First-principles data

clean Cu(111), surface Cu atom (bonded to 9 Cu, and to N of the adsorbate; 0.1 Å above the adsorbate-free surface's top heavy atom; one of 2 alike) beside the adsorbed product of the step NH3 → NH2* + H* (NH3 dissociates at a bond to H), surface coverage 1.14 nm⁻² by r²SCAN+rVV10 (remark: the product may have lower forms) → d_min(Cu–Cu) 2.50 Å, longest Cu–Cu bond 2.61 Å, bond length between surface Cu and adsorbate N 1.96 Å